First-principles data

Calculations on Al5 As4 P1 (#44) with DFT (PBEsol) (remark: doubtful) yield an electron band mass of 0.31 m_0.

With DFT (r2SCAN), we obtain for Ca1 Mg1 O8 S1 Te1 (#156) an electron band mass of 0.59 m_0.

Calculations on FeSi-type OsSi with hybrid DFT (HSE06) (remark: doubtful: two programs disagree under PBEsol) yield an electron band mass of 1.58 m_0.

Calculations on a sheet of Li2UBr6 (P-31c) (2 layers) with HISS (remark: not the ground state) yield an electron band mass of 4.74 m_0.

Calculations on Bi1 Ge1 Te3 (#162) with r2SCAN+D3(BJ)-ATM (remark: doubtful) yield an electron band mass of 0.20 m_0.

With r2SCAN+D3(BJ), we obtain for a two-dimensional (2D) nanosheet of Se1 Si1 (#36) (2 layers) an electron band mass of 0.32 m_0.

Calculations on a two-dimensional (2D) nanosheet of Bi1 I1 Se1 (#11) (3 layers) with rVV10 yield an electron band mass of 0.18 m_0.

Calculations on a two-dimensional (2D) nanosheet of As1 Co1 O4 (#12) (4 layers) with HSE06+D3 yield an electron band mass of 0.80 m_0.